Computed values

Q: What does PBE0-D3(BJ)//ωB97X-D3(BJ) give for the gas-phase dissociative ionization e⁻ + Zn(allyl)Cl → Zn(allyl) + Cl⁺ + 2 e⁻ (remark: not checked against measurements)?
A: The thermochemical threshold energy at 0 K is 17.44 eV.

Q: What does HSE06 on r2SCAN+rVV10 geometries give for Ga-doped layered hexagonal Al₀.₆₇Sc₀.₃₃N (8.33% of cation sites, layers held flat) (clamped to the wurtzite phase's (0001) plane at +2% biaxial strain, one quasi-random Al28Sc16Ga4N48 cell) (remark: this method missed its lab check)?
A: The theoretical band gap (counting any defect levels) is 2.67 eV.